Calculated properties

Calculations on the gas-phase dissociative electron attachment e⁻ + SeMe(NHtBu) → SeMe + NHtBu⁻ with B2GP-PLYP-D3(BJ)//ωB97X-D3(BJ) (remark: not checked against measurements) yield a thermodynamic energy threshold E_thr at 0 K of 1.54 eV.
With PBE0-D3(BJ)//ωB97X-D3(BJ), we obtain for loss of the neutral Me-amd ligand on electron-impact ionization of Pt(OH)(Me-amd) vapor, giving Pt(OH)⁺ and 2 e⁻ (Me-amd: N,N'-dimethylacetamidinato) (remark: not checked against measurements) a thermodynamic energy threshold E_thr at 0 K of 12.99 eV.
Calculations on the gas-phase ion-pair formation e⁻ + SiH2(NMe2) → SiH2⁻ + NMe2⁺ (rearranged) + e⁻ with ωB97M-V//ωB97X-D3(BJ) (remark: not checked against measurements) yield a thermodynamic energy threshold E_thr at 0 K of 7.64 eV.
With CCSD(T)//ωB97X-D3(BJ), we obtain for the gas-phase dissociative ionization e⁻ + Ti(NH2)3(NMe2) → Ti(NH2)3⁺ + NMe2 + 2 e⁻ (remark: not checked against measurements) a thermodynamic energy threshold E_thr at 0 K of 9.86 eV.
Calculations on the gas-phase dissociative electron attachment e⁻ + Y(OH)(OEt)2 → Y(OH)(OEt)⁻ + OEt with r2SCAN-D4//ωB97X-D3(BJ) (remark: not checked against measurements; a structure keeps a stray imaginary mode) yield a thermodynamic energy threshold E_thr at 0 K of 3.88 eV.
Calculations on the gas-phase dissociative ionization e⁻ + GeMe3(SMe) → GeMe3 + SMe⁺ (rearranged) + 2 e⁻ with r2SCAN-D4//ωB97X-D3(BJ) (remark: not checked against measurements) yield a thermodynamic energy threshold E_thr at 0 K of 11.22 eV.
Calculations on gas-phase CO⁺ formation via e⁻ + CoI(CO)3 → CoI(CO)2 + CO⁺ + 2e⁻ with CCSD(T)//ωB97X-D3(BJ) (remark: not checked against measurements; some of this molecule's thresholds have a large triples correction; a ground state's spin is unsure) yield a thermodynamic energy threshold E_thr at 0 K of 15.10 eV.
With r2SCAN-D4//ωB97X-D3(BJ), we obtain for the gas-phase dissociative electron attachment e⁻ + MgCpCl → MgCl + Cp⁻ (remark: not checked against measurements) a thermodynamic energy threshold E_thr at 0 K of 1.75 eV.